According to r2SCAN+rVV10, wurtzite GaN alloyed with Mg and Ta at 8.33% and 4.17% of the cation sites, respectively (stress-free, one quasi-random Ga42Mg4Ta2N48 cell) has a density (ρ) of 6.089 g/cm^3, an effective polar phonon frequency perpendicular to the c axis of 545 cm-1 and an effective polar phonon frequency along c of 520 cm-1. According to RPBE, a single Mo adatom on Cu(110) under 3% of biaxial tension (remark: the same calculation in r2SCAN+rVV10 missed its lab check on metal adatoms; the adatom is metastable, as it's lower once it enters or rearranges the surface) has an adsorption energy relative to the free atom (negative = bound) of -2.648 eV. According to r2SCAN meta-GGA, a Ga atom (with a share of the trapped electrons; neighbours O at 1.84, 1.89 and 1.99 Å; nearest metal In at 2.81 Å; 1.64 Å from the defect) at an O vacancy (charge 0; the missing O was bonded to 2 In and 1 Ga; nearest metals Ga at 1.6 Å, In at 1.8 Å, In at 2.4 Å, Ga at 3.3 Å and Zn at 3.4 Å) in a-InGaZnO4 model prepared by cooling at 3 K/ps (remark: not checked against measurements; a learned potential made the glass; with the core hole its sign may differ) has an initial-state contribution to the Ga 1s binding energy shift from the average over Ga atoms in the defect-free film of 0.11 eV and an initial-state Ga 1s core-level binding energy shift relative to the same atom in the defect-free structure of 0.15 eV. At the r2SCAN on r2SCAN+rVV10 geometries level, an S atom (in C2H5S; bonded to C, and to 2 In of the surface) of the adsorbed product of the step OH* + EtSH → SEt* + H2O on hydroxylated bixbyite In2O3(111), with 3.4 bridging OH per nm² (coverage 0.56 per nm²) (remark: the product may have lower forms) shows an atoms-in-molecules (AIM) charge on S in the ground state of -0.55 e, a final-state Bader charge of S, including the core-hole charge of -0.33 e and a Bader electron gain ΔN of the adsorbate in response to core ionization (overestimates the transferred charge) of 0.40. According to PBEsol on r2SCAN geometries, Si on N's site in Ta2N (P-31m) (the lowest of the inequivalent sites) (remark: not checked against measurements) has a Si impurity formation energy, referenced to bulk Si and N2 of 5.29 eV. At the transition-state theory on rev-vdW-DF2//r2SCAN+rVV10 level, the reaction RuO4 → RuO3* + O* at a full inhibitor layer of trimethoxy(propyl)silane (bound by Si(nPr)(OMe)3 → SiC5H13O2* + CH3O*; 1.7 per nm²), less one molecule per cell, on TiN (100), bare (1.78 nm² cell, gas at 10 Pa) (remark: not checked against measurements; from a constrained structure, not a true saddle; its electronic state is in doubt; with estimated vibrations) shows a decadic logarithm of the reaction probability per incident molecule at 250 °C of 0.0. According to r2SCAN ΔSCF, an In atom (with a share of the trapped electrons; neighbours O at 2.08, 2.16, 2.27 and 2.30 Å; nearest metal Ga at 2.85 Å; 1.77 Å from the defect) at an O vacancy (charge 0; the missing O was bonded to 1 In, 1 Ga and 2 Zn; nearest metals Ga at 1.7 Å, In at 1.8 Å, Zn at 1.9 Å, Zn at 2.8 Å and Zn at 2.9 Å) in amorphous In-Ga-Zn oxide (In:Ga:Zn = 5:1:6) (remark: not checked against measurements; a learned potential made the glass) has an In 3d core-level binding energy shift relative to the In average in the defect-free film of -0.73 eV. According to r2SCAN meta-GGA, Al_In + H near the interface of amorphous Al2O3 on amorphous In3GaZn2O8 (2.3 Å into the amorphous In3GaZn2O8 from interface 1) (remark: one site in one model; not checked against measurements) has a defect passivation energy, H2 molecule reference, mid-gap Fermi level of amorphous In3GaZn2O8 (negative = energy released) of -2.16 eV.